Task: estimate the r2SCAN result for a tin substitutional on silicon in cubic trinickel silicide (Ni3Si) [Pm-3m, No. 221] (remark: not checked against measurements).
Answer: solution energy (against bulk Sn and bulk Si) 1.60 eV

Q: What does RPBE//r2SCAN+rVV10 give for the etch reaction MgCl2(s) + 2 Htfac(g) → Mg(tfac)2(g) + 2 HCl(g) (tfac = trifluoroacetylacetonate) of bulk MgCl2 [R-3m] (remark: only r2SCAN+rVV10 has a lab check's verdict)?
A: The overall reaction energy per atom removed is 0.58 eV.

Task: estimate the RPBE on rescaled rev-vdW-DF2 geometries result for outward diffusion of H at the N-terminated ε-TaN(10-11) surface (1.2 H atoms/nm², from its most stable site 2.15 to 4.3 Å deep to that up to 2.15 Å deep) (remark: not checked against measurements; the saddle leads to a state with a displaced host atom; not the effective barrier, as the route passes a lower minimum that would trap the atom).
Answer: energy of the saddle point relative to the starting site (without zero-point energy) 0.91 eV

Task: estimate the harmonic transition-state theory on rev-vdW-DF2 result for dissociation of adsorbed cyclo[CH(SiH3)CHCHCHCH] into adsorbed Cp and adsorbed SiH3 on Ni/Si-terminated NiSi(010), with axes b < a < c (remark: this method missed its lab check on barriers).
Answer: log10 of the forward rate constant in s⁻¹ (200 °C) 0.1, log10 of the forward rate constant in s⁻¹ (300 °C) 2.5, log10 of the forward rate constant in s⁻¹ (400 °C) 4.2 and log10 of the reaction probability per collision from the gas (300 °C) 0.0